First-principles data

At the r2SCAN level, Ag3Au7Al2 (P-1) shows a Fermi-level density of states of 0.28 per eV per atom.